Calculated properties

We ran r2SCAN+rVV10 on the reaction Mo(CO)6 → Mo(CO)5* + CO* at a full inhibitor layer of butylamine (bound by BuNH2 → C4H10N* + ½ H2; 6.1 per nm²), less one molecule per cell, on clean (110) facet of W (in-plane cell area 1.48 nm²) (remark: the inhibitors move aside, over an unknown barrier) and found that its Bader charge of the reacting Mo atom at the transition state is 1.36 e and its Bader charge of the reacting C atom at the transition state is -0.06 e.
We ran r2SCAN+rVV10 on the reaction Zr(NMe2)4 → Zr(NMe2)3* + NMe2* (Zr(NMe2)4 = tetrakis(dimethylamido)zirconium) on clean (110) facet of Mo (in-plane cell area 1.12 nm²) and found that its Bader charge of the reacting Mo atom at the transition state is 0.30 e, its Bader charge of the reacting Zr atom at the transition state is 1.95 e and its Bader charge of the reacting N atom at the transition state is -1.18 e.